## TiRuRhAl [F4̄3m], (110)-plane biaxial strain: +2.4%
DFT-HSE06 results
remark: doubtful
calculated energy band gap: 0.2 eV